First-principles data

We ran PBE+U on Eu$_{2}$Sr$_{3}$Sn$_{2}$As$_{6}$ [#55] and found that its net magnetic moment μ is 1.07 μB per atom.

When La$_{2}$MnVO$_{6}$ [#123] is calculated with DFT (PBE), the formation energy from the elements is -2.74 eV per atom.